Simulation summary

Q: What does transition-state theory on rev-vdW-DF2//r2SCAN+rVV10 give for the reaction Si2Cl6 → Si2Cl5* + Cl* at a full inhibitor layer of butanethiol (bound by BuSH → C4H9S* + ½ H2; 6.1 per nm²), less one molecule per cell, on bare W(110) (1.48 nm² cell, gas at 10 Pa) (remark: not checked against measurements; from a constrained structure, not a true saddle; other bonds change too; the inhibitors move aside, over an unknown barrier; the reference layer relaxed to a lower form; with estimated vibrations)?
A: The log10 of the site-normalised net rate (s⁻¹) at 250 °C, parallel reactions not considered is -18.9, the log10 of the site-normalised net rate (s⁻¹) at 400 °C, parallel reactions not considered is -14.9 and the log10 of the site-normalised net rate (s⁻¹) at 550 °C, parallel reactions not considered is -13.1.